compound & case & functional & remark & elastic constant C11 [GPa] & elastic constant C22 [GPa] & elastic constant C33 [GPa] & elastic constant C23 [GPa] & elastic constant C13 [GPa] & elastic constant C12 [GPa] \\
\hline
Pca2₁ HfO2 with 6.25% Sr on cation sites, compensated by vacancies on 3.12% of O sites & (001) film with ε_xx = ε_yy = +2% in the film plane, one quasirandom Hf30Sr2O62 supercell, monodomain, index 1 for the long axis, index 3 for the polarization direction relative to fluorite & LDA & not checked against measurements & 299 & 344 & 332 & 107 & 95 & 99 \\